Computed values

crystal  space group  case  theory  remark  ⁹¹Zr dipolar hyperfine term T (A∥ = a_iso + 2T) [MHz]
baddeleyite (ZrO2)  -  carbon–carbon defect pair (C_{O}–C_{O}), charge +1, spin 1/2, on the O site with 3 Zr at a mean 2.09 Å and the O site with 3 Zr at a mean 2.09 Å, about C1 symmetry, nucleus: Zr with 5 O at 2.09 to 2.20 Å and 2 C at 2.24 to 2.33 Å, 2.33 Å from the atom with the most spin  HSE  hardly checked against measurements for such a metal; the orbital term is left out, and may be large; the isotropic part lacks core polarization  -16.6
HfZrO4  Pc  carbon–yttrium defect pair (C_{O}–Y_{Zr}), polar orthorhombic phase, Hf and Zr in alternate (001) planes, charge 0, spin 1/2, on the O site with 2 Hf and 1 Zr at a mean 2.11 Å, about C1 symmetry, nucleus: Zr with 7 O at 2.00 to 2.27 Å and 1 C at 2.73 Å, 2.73 Å from the atom with the most spin  PBEsol on HSE06 geometries  this charge is never the stable one; the isotropic part lacks core polarization  -1.03